| Compound | Symmetry | System | Functional | Result |
|---|---|---|---|---|
| MnFeCo3Pd3 | C2/m | - | PBEsol | density of states within about 0.4 eV of the Fermi level 1.045 states/eV per atom; spin polarisation near the Fermi level -40.66 %; largest spin moment on one atom 3.345 μB |
| tantalum niobium molybdenum phosphide TaNbMo₂P₄ | P3m1 | neutral P vacancy (site 7 of 8), 48-atom cell | PBEsol | density of states within about 0.4 eV of the Fermi level 0.478 states/eV per atom |
| Nb4NiInC2 | P-6m2 | - | HISS | density of states within about 0.4 eV of the Fermi level 0.334 states/eV per atom |
| intermetallic La₂Zn₃Ga₄Sn | C222 | Ga-site Li (site 2 of 3), 1 in 12 | PBEsol | density of states within about 0.4 eV of the Fermi level 0.326 states/eV per atom |
| intermetallic Mn₂Fe₅Co | I4/mmm | - | PBEsol | density of states within about 0.4 eV of the Fermi level 1.211 states/eV per atom; spin polarisation near the Fermi level 33.52 %; largest spin moment on one atom 2.090 μB |
| intermetallic Nb₃Mn₂Ru | P4/mmm | Nb-site Hf (next to 8 Mn and 6 Nb), 1 in 12 | r2SCAN | density of states within about 0.4 eV of the Fermi level 0.538 states/eV per atom |
| intermetallic Ti₂CoCu | P4mm | neutral Ti vacancy (site 3 of 6), 48-atom cell | GAM | density of states within about 0.4 eV of the Fermi level 1.000 states/eV per atom; spin polarisation near the Fermi level -13.79 %; net spin moment of the cell 9.662 μB; largest spin moment on one atom 1.318 μB |
| intermetallic Ti₂Ni₃CuAl₂ | P3m1 | Ni-site Co (next to 3 Al, 1 Cu, 3 Ni and 4 Ti), 1 in 12 | HSE06 | density of states within about 0.4 eV of the Fermi level 0.395 states/eV per atom |